We ran RPBE//PBE0-D3(BJ) on the gas-phase reaction NO → N + O (remark: not checked against measurements) and found that its reaction enthalpy at 298 K is 668.0 kJ/mol.
When scission of surface-bound CHC into surface-bound CH and a carbon adatom on the Al termination of RuAl(100) is calculated with rev-vdW-DF2 (remark: this method missed its lab check), the activation barrier from the adsorbed reactant is 1.72 eV.